- β-Si3N4(0001) with 6.0 NH2 and 6.0 NH per nm², gain peak (mostly the bend of NH bonded to Mo and Si) in the infrared difference spectrum (after less before, reacting groups only, field normal to the surface, 20 cm-1 line width) of the step N-H* + Mo(NtBu)2(NMe2)2 → N-Mo(NtBu)2(NMe2)* + HNMe2, 1.5 nm² cell: r2SCAN+rVV10 (remark: not checked against measurements; the product may have lower forms) integrated absorption intensity A gained per cell, as for one IR line of equal height 54 km/mol
- hydroxylated α-cristobalite SiO2(101) (single silanols, 4.9 OH/nm²), gain peak (mostly the antisymmetric C-H stretch of CH3 bonded to N) in the infrared difference spectrum (after less before, reacting groups only, field normal to the surface, 20 cm-1 line width) of the step Ge-O-H* + Hf(NMe2)4 → Ge-O-Hf(NMe2)3* + HNMe2 (earlier: GeCl4 binds at O-H and loses Cl as HCl, then H2O replaces the grafted group's Cl with OH, releasing HCl (three times)), 1.6 nm² surface cell: r2SCAN+rVV10 (remark: not checked against measurements; the product may have lower forms) integrated absorption intensity A gained per cell, as for one IR line of equal height 86 km/mol